Calculated properties

| Formula | Symmetry | Case | Method | Nearest C–N separation [Å] | Distance from C to the nearest ideal N lattice site (vacant) [Å] | Distance from C to the nearest Mo vacancy [Å] |
|---|---|---|---|---|---|---|
| molybdenum mononitride | Pnma, orthorhombic | one C atom captured by the Mo monovacancy, C next to 1 N, host N displaced off the lattice sites | r2SCAN | 1.31 | 0.14 | 2.3 |